PBEsol on HSE06 geometries run on tetragonal rutile tin(IV) oxide, tin-site technetium, charge +1, spin 1, about C2h symmetry, nucleus: Sn with 6 O at 2.05 to 2.13 Å, 3.2 Å from the atom with the most spin, mean of 2 alike (remark: the isotropic part lacks core polarization) finished: isotropic ¹¹⁹Sn hyperfine coupling a = -483 MHz, axial ¹¹⁹Sn hyperfine coupling b (A∥ = a + 2b) = -8.74 MHz